Computed values

compound  space group  case  functional  remark  electron effective mass [m₀]
Cs2SnBr4I2  I4/mmm  -  PBEsol  -  0.28
triclinic Ca2Ti3PbO10  P-1, triclinic  -  r²SCAN  -  1.03
monoclinic AsSe2  C2/m, monoclinic  -  r2SCAN+D3(BJ)  -  0.25
NaH3O2  Pbca  sheet, 2 layers  HISS  -  0.81
tetragonal LiLuS2  I4_1/amd, tetragonal  -  PBEsol  -  0.33
SrCaAg2O4  P-1  -  r²SCAN  -  0.35
monoclinic Cs2Tl3Br5  C2/m, monoclinic  -  r²SCAN  -  0.87
trigonal NaRhS2  P-3m1, trigonal  -  rSCAN  -  0.40
triclinic Cu4Si2Te3Se3  P1, triclinic  -  r²SCAN  -  0.11
triclinic YPSe4  P-1, triclinic  free-standing 2D crystal, layer number N = 1  r2SCAN+D3(BJ)-ATM  -  0.87
monoclinic ZrPt4S5Se5  Cm, monoclinic  -  r2SCAN+D3(BJ)-ATM  -  0.49
monoclinic Hf3TiS4Se4  Cm, monoclinic  free-standing 2D crystal, layer number N = 1  r2SCAN+D3(BJ)  -  0.51
MgBeSnPbAs4  I-4  -  mBEEF  -  0.06
trigonal HgPo  P3_121, trigonal  -  TASK  -  0.95
triclinic Cd4ZnSe2S3  P1, triclinic  -  r²SCAN  -  0.13
monoclinic Ba2Bi2S5  C2/m, monoclinic  -  r²SCAN  -  0.37
In7GaSe5S3  Pm  -  r2SCAN+D3(BJ)  -  0.15
orthorhombic BeZnS2  Pmc2_1, orthorhombic  -  LDA  doubtful  0.40
trigonal CaMgS2O8  P-3m1, trigonal  -  r²SCAN  -  0.71
rhombohedral BaSr2In3Sn3H3  R3, rhombohedral  -  PBEsol  -  0.20
monoclinic Mg2Zn3CdSe4Te2  Cm, monoclinic  -  PBEsol  -  0.11
tetragonal Cs3TcO4  I-42m, tetragonal  -  vdW-DF2  -  1.04
monoclinic BaSe2O5  C2/c, monoclinic  -  PBEsol+D3  doubtful  1.27
orthorhombic LaAt3  Cmcm, orthorhombic  free-standing 2D crystal, 2 monolayers  rVV10  -  1.21